formula	symmetry	theory	free-carrier plasma frequency [eV]	vF,rms [×10⁵ m/s]	ρ0λ product [×10⁻¹⁶ Ω m²]	min. plasma freq. [eV]	highest plasma frequency ωp in any direction [eV]	ρλ along the most favorable axis [×10⁻¹⁶ Ω m²]
Au2 Pd3 Sn1	Cmmm	r2SCAN	5.25	7.54	14.2	4.69	5.90	11.1